Computed values

We ran HSE06 on a slab model of the (110) surface of MgNbCo2 (thickness ≈ 9 Å) and found that its theoretical bandgap is 0.00 eV.
We ran HSE06 on the Pd2NiGe4(11-20) surface (R-3m) (thickness t = 3.9 Å) and found that its theoretical bandgap is 0.00 eV.
We ran r2SCAN on the CsHIF7(100) surface (P-1) (thickness t = 10.2 Å) and found that its theoretical bandgap is 5.08 eV.
When IrZnGa (P-62m) is calculated with HSE06, the theoretical bandgap is 0.00 eV.